compound, symmetry, system, functional, remark, result
Y₂CTe, "R-3m, No. 166", "temperature: 300, mass of: Te, mass: 79.0", "Boltzmann equation in the hybrid HSE06, with Te's mass set to 79", "without scattering by electrons; metallic, and in good metals electrons carry most of the heat; the lattice part leaves out scattering by electrons, so may be too high", "κph,b (300 K, HSE06 BTE, modified mass for one atomic species) 6.15 W/(m·K); κ_lat,c (300 K, BTE, HSE06, mass substitution on one element) 7.36 W/(m·K)"
Sc₄GeTe₃, "Cmmm, No. 65", -, PBEsol, -, heat of formation -1.16 eV/atom
HgSb₂(100) slab, "I4₁22, No. 98", -, r2SCAN+rVV10, -, E_vac − EF 4.49 eV
ZnGaAsS, "R3m, No. 160", -, Boltzmann equation in r2SCAN, -, "r2SCAN BTE coherent share of κ_lat at 300 K 0.54 %; maximum-to-minimum directional phonon thermal conductivity ratio at 300 K from the r²SCAN functional 1.02; r2SCAN phonon thermal conductivity κph in the direction of poorest heat conduction at 300 K 19.94 W/(m·K); mean phonon Γ/ω (r2SCAN, 300 K) 1.4 %; Tr(κL)/3 at 300 K from DFT (r2SCAN) and the Boltzmann transport equation 20.26 W/(m·K)"
Mg4AuSn, Pnma, -, r²SCAN, -, net spin moment 0.00 μB per atom
PbSn₃Se₄, "Pm, No. 6", -, r2SCAN+rVV10, -, heat of formation -0.52 eV/atom
MgTe, F-43m, temperature: 300, Boltzmann equation in r2SCAN, -, "Tr(κL)/3 at 300 K from DFT (r2SCAN) and the Boltzmann transport equation 18.08 W/(m·K); r2SCAN phonon thermal conductivity κph in the direction of poorest heat conduction at 300 K 18.08 W/(m·K); lattice thermal conductivity anisotropy ratio κ_max/κ_min at 300 K (BTE, r2SCAN) 1.00; r2SCAN Boltzmann-equation mean phonon linewidth relative to frequency at 300 K 0.78 %; r2SCAN BTE coherent share of κ_lat at 300 K 0.64 %"
CdIn₂GeP₄, "I-42m, No. 121", -, Boltzmann equation in r2SCAN+rVV10, -, "r2SCAN BTE coherent share of κ_lat at 300 K 0.28 %; lattice thermal conductivity anisotropy ratio κ_max/κ_min at 300 K (BTE, r2SCAN) 1.05; smallest principal value of the lattice thermal conductivity tensor at 300 K from the Boltzmann transport equation with r²SCAN 19.31 W/(m·K); r2SCAN Boltzmann-equation mean phonon linewidth relative to frequency at 300 K 0.44 %; Tr(κL)/3 at 300 K from DFT (r2SCAN) and the Boltzmann transport equation 19.92 W/(m·K); average κ_lat (r2SCAN+vdW, 300 K, grain size 20 nm) 2.77 W/(m·K)"
CuZnW₂O₈, "P-1, No. 2", -, r2SCAN+U, -, calculated energy band gap 1.09 eV
ZnInAsTe, "R3m, No. 160", -, "HSE06, on the structure from r2SCANh, of the electrons alone, at long wavelengths", -, refractive index n (HSE06) 3.070; HSE06-calculated refractive-index anisotropy Δn 0.041
Co₂Si₃, "P-4c2, No. 116", -, "r2SCAN, for the best-conducting or the mean polarisation", above a zero of ε1 at 1.24 eV that is too damped to count, lowest plasmon excitation energy (polarization-averaged or polarized along the best-conducting direction) 21.03 eV
ZnBeTe₂, "P-4m2, No. 115", -, r2SCANh, -, heat of formation -0.54 eV/atom